According to PBEsol, neutral Li at an interstitial site (Liᵢ) in lonsdaleite elemental silicon (48 atoms per supercell) has a largest shift of a host atom of 0.065 Å.

At the PBE+D3 level, the (110) surface of AgCuZn₂ [P4/mmm] (film 6.4 angstroms in thickness) (remark: doubtful) shows a density of states within about 0.2 eV of the Fermi level of 0.384 states/eV per atom.

At the PBEsol level, the (100) surface of RbMoRuAs₂ [I4̄m2] (film 3.9 angstroms in thickness) shows a work function of 4.12 eV.

According to WC, B on the C site (B_C) (site 2 of 2) in Si₂CGe [P3m1] (25% B substitution) has a density of states within about 0.4 eV of the Fermi level of 0.147 states/eV per atom.

According to r2SCAN+D3(BJ), Te₅Se [C2] has a mean distance from Te to its 2 nearest neighbours of 2.798 Å and a mean distance from Se to its 2 nearest neighbours of 2.627 Å.

At the PET-MAD-S 1.6 (machine-learned potential) level, P on the B site (P_B) in B27-titanium monoboride (1 out of 16) shows a substitution energy of -0.76 eV.

According to PBE+D3(BJ), Sb on the Se site (Sb_Se) in Ta₃NbS₇Se [P3m1] (1 out of 4) (remark: doubtful) has a density of states within about 0.4 eV of the Fermi level of 0.625 states/eV per atom.

At the HSE06 level, the (100) surface of TiSnO₄ [Cmmm] (film 10.0 angstroms in thickness) shows an ionization energy of 8.62 eV.

When the (110) surface of GaAs (F-43m) is measured, the surface energy is 0.76 J/m² (single crystal, (110) face, double cantilever beam). At the r2SCAN level, the (110) surface of cubic gallium monoarsenide (film 18.1 angstroms in thickness) (remark: doubtful: it includes the strain energy of another functional's geometry) shows a surface energy of 0.72 J/m².

According to HSEsol, 4H-Ge [P63/mmc] has a theoretical smallest direct gap of 0.583 eV.

According to PBEsol, Y₂GeMoS₈ [I4̄m2] has a lattice constant a of 8.904 Å, a lattice constant c of 7.337 Å, a density of 3.442 g/cm³, a mean distance to the nearest neighbour of 2.295 Å and a mean distance from Y to its 8 nearest neighbours of 2.807 Å.

According to vdW-DF-C09, a neutral O vacancy (site 3 of 3) in Ta2O5 [Cmmm] (28-atom cell, Ta-rich) has a formation energy of 2.51 eV.